Calculated properties

Q: What does AM05 give for the LaPd₅Ag₂ (100) surface (I4/mmm, tetragonal) (6.2 Å thick film) (remark: doubtful: it includes the strain energy of another functional's geometry)?
A: The surface energy σ is 1.42 J/m2.

Q: What does DFT-r2SCAN give for the Hg₃STe₂ (100) surface (Imm2, orthorhombic) (6.7 Å thick film)?
A: The surface energy σ is 0.18 J/m2.